DFT results

La3Al3Si (space group Imm2), (010) surface, 4.4 Å film; GGA-PBEsol; DOS near EF (about ±0.2 eV): 0.883 states/eV per atom
WSSe (space group Pnnm), 2D form, 2-layer stack; PET-OMAD-S+D3(BJ) (machine-learned potential); energy of cleavage: 0.96 J m⁻²
In2SeS4 (space group C2/m); r²SCAN+D4 (remark: doubtful: it includes the strain energy of another functional's geometry); formation energy: -0.46 eV/atom
Ag3TeSe4 (space group Pmn2_1); GGA-PBEsol; formation energy: 0.07 eV/atom
Cs4IrSO3 (space group Cm); r²SCAN; shear modulus (VRH average): 8.62 GPa; Young's modulus E in the Hill approximation: 22.83 GPa; Γ-point frequency of the computational cell's topmost phonon branch: 778.7 1/cm; largest atomic spin magnetic moment: 0.437 μ_B; Poisson's ratio (Hill): 0.324; longitudinal wave velocity of the polycrystalline aggregate: 2.547 km s⁻¹
Ag4HgGe2S7 (space group Cc), Bi-on-S substitution (site 2 of 7), on 1 of 14 sublattice sites; r²SCAN (remark: doubtful); total spin moment per cell: 0.999 μ_B
Sr4CaS5 (space group I4/mmm), neutral S-site vacancy (next to 4 Ca and 2 Sr), 30-atom cell, chemical potentials of the pure elements; GGA-PBEsol; E_f: 4.77 eV
Mg6Ir4ZnCdSi4 (space group Cm); optPBE-vdW (remark: doubtful: it includes the strain energy of another functional's geometry); formation energy: -0.52 eV/atom